Computed values

Task: estimate the PBE result for the (11-20) SrCeO3 surface [P3m1] (3.9 Å film).
Answer: ionization energy 4.48 eV

Task: estimate the PBE+D3(BJ) result for a sheet of TaMoAs2I2 [Cm] (1 layer) (remark: doubtful).
Answer: density of states within about 0.2 eV of the Fermi level 0.390 states/eV per atom

Task: estimate the PET-OMat-S (machine-learned potential) result for the (001) CoCu surface [P2/m] (6.1 Å film).
Answer: surface energy 1.76 J/m2

Q: What does LDA give for an indium dopant on a germanium site (InGe) in a sheet of SnGeSe4 (25% In)?
A: The theoretical widest gap near the Fermi level is 0.327 eV and the theoretical gap between filled and empty levels is 0.000 eV.